gaseous SiF3(OEt), name: ethoxytrifluorosilane / binary-encounter-Bethe (BEB) theory on G0W0 levels//ωB97X-D3(BJ) (remark: not checked against measurements) / total ionization cross section at an incident electron energy of 200 eV 10.7 Å² / total ionization cross section at an incident electron energy of 500 eV 6.79 Å² / total ionization cross section at an incident electron energy of 1000 eV 4.24 Å²